Calculated properties

crystal  symmetry  system  measured  method  remark  result
In2Ga3P5  R3m  -  -  PBEsol  -  hole conductivity effective mass (directional harmonic mean) 0.205 m0
orthorhombic Cu6Ca2P5  Fmmm, #69  Cd_Ca, on 1 of 4 sublattice sites  -  PBEsol  doubtful: it relaxed to a cell whose proportions differ from the given one's by over 8%  substitution energy 3.39 eV
cubic InN(110) slab  F-43m, #216  t_film = 10.6 Å  InN (P63mc): electron affinity = 5.8 eV  PBEsol  -  electron affinity 4.86 eV
tetragonal Zr2SrBaO6  P4/mmm, #123  -  -  PBEsol  -  mean atomic volume 14.4 Å³ per atom
D019 MoCo3  P63/mmc  (0001) surface, 6.1 Å film  -  r2SCAN  doubtful  net spin moment 0.57 μB/atom
orthorhombic AlRe2B2  Cmmm, #65  neutral V_B, 25 atoms per supercell  -  r2SCAN  -  density of states within about 0.4 eV of the Fermi energy 0.259 states/eV per atom
A-type Ce2O3(0001) slab  -  t_film = 11.9 Å  -  PBEsol  -  net spin moment 0.40 μB/atom
rhombohedral AlFeBi2O6  R3, #146  -  -  PET-OMat-S (machine-learned potential)  -  mean atomic volume 12.1 Å³ per atom
2H-MoTe2  -  neutral Te_i, 24 atoms per supercell  -  rev-vdW-DF2  -  greatest distance moved by any host atom 0.416 angstrom
tetragonal TaHfO4(101) slab  P4/mmm, #123  t_film = 5.8 Å  -  PBEsol  -  work function 3.12 eV
monoclinic VNbTiWO8  Pm, #6  -  -  PBEsol  -  mass density 6.463 g/cc; average distance from each atom to its closest neighbor 1.935 angstrom; cell length a 4.734 angstrom; lattice parameter b 2.884 angstrom; c 9.477 angstrom; conventional unit-cell parameter β 90.48 deg
tetragonal KH2N(100) slab  P42/ncm, #138  t_film = 9.9 Å  -  PBEsol+D3  -  ionisation energy 3.58 eV